Calculated properties

Q: What does rev-vdW-DF2 give for Ru(acac)2(CO)2 adsorbed on Ru(10-15) precovered with 5.9 O per nm² (1.69 nm² cell, acac: acetylacetonate) (remark: this method missed its lab check on clean surfaces; the layer rearranges into a higher form than its reference, and a lower one may exist; an adsorbed state may be short-lived; the search may have missed a lower arrangement of the layer)?
A: The weakening of adsorption relative to the clean surface (positive if weaker) is 1.63 eV.

Task: estimate the rev-vdW-DF2 result for NO/Rh(111) with 1.9 acac nm⁻² preadsorbed (1.57 nm² cell, acac: acetylacetonate) (remark: this method missed its lab check on clean surfaces; the clean surface's cell may differ in width).
Answer: weakening of adsorption relative to the clean surface (positive if weaker) -0.07 eV

Task: estimate the r2SCAN+rVV10//rev-vdW-DF2 result for Mo(PhMe)2 adsorbed on Mo(110) precovered with 9.1 O per nm² (1.75 nm² cell) (remark: the same calculation in rev-vdW-DF2 missed its lab check on clean surfaces; includes a transfer of charge that depends on the cell, and is probably overstated; it binds differently on the clean surface).
Answer: weakening of adsorption relative to the clean surface (positive if weaker) 0.47 eV